{"formula": "tetragonal Cd2Pb2S3Se", "sg": "#123", "xc": "DFT-r2SCAN", "lattice constant a [Å]": 5.820, "unit-cell edge length c [Å]": 5.743, "density [g cm⁻³]": 6.952, "average nearest-neighbor distance [Å]": 2.872}
{"formula": "chalcopyrite cadmium tin arsenide", "sg": "#122", "xc": "DFT-HSE06", "calculated lowest direct band-gap energy E_dir [eV]": 0.235, "observed": "band gap = 0.26 eV (chalcopyrite)"}
{"formula": "orthorhombic Nb2ZrC2", "sg": "#71", "xc": "DFT-PBEsol", "formation energy from the elements [eV atom⁻¹]": -0.7}
{"formula": "ZrPd2O6", "sg": "P-31m", "xc": "r²SCAN0", "calculated electronic band gap [eV]": 3.9}
{"formula": "monoclinic NbYSe4", "sg": "#15", "case": "under biaxial strain of +0.75% in the (100) plane", "xc": "DFT-HSE06", "calculated lowest direct band-gap energy E_dir [eV]": 0.783}
{"formula": "hexagonal Ir6MoNb", "sg": "#187", "case": "+2.4% strain applied along the [1-100] axis", "xc": "revTPSS", "remark": "doubtful: the average over energy may be far from the value at the Fermi level itself, and can even change the other way", "DOS near EF (about ±0.2 eV) [states/eV per atom]": 0.493}
{"formula": "trigonal Ga2Co2Se5", "sg": "#164", "xc": "DFT-HSE06", "remark": "doubtful: it includes the strain energy of another functional's geometry", "formation energy from the elements [eV atom⁻¹]": -0.5}
{"formula": "monoclinic GaIn3PdSr", "sg": "#8", "case": "uniaxially strained by -1.5% along [010], zero transverse strain", "xc": "DFT-HSE06", "calculated electronic band gap [eV]": 0.0}